transition-state theory on HSE06-D3(BJ)//r2SCAN+rVV10 gives the reaction O-H* + HfCl4 → O-HfCl3* + HCl at a full inhibitor layer of 1,2-ethanedithiol (bound by ethanedithiol + OH* → C2H5S2* + H2O; 3.3 per nm²), less one molecule per cell, on non-crystalline HfO₂ with 6.7 surface OH groups per square nanometer (1.19 nm² cell, gas at 10 Pa) (remark: not checked against measurements; an unconfirmed saddle; one patch of a glass that a learned potential made; with estimated vibrations) a Arrhenius activation energy of the reaction from the adsorbed state (250 °C) of 1.00 eV, a log10 of the rate constant of the reaction from the adsorbed state in s⁻¹ (250 °C) of 3.5 and a log10 of the reaction probability per collision (250 °C) of -0.1.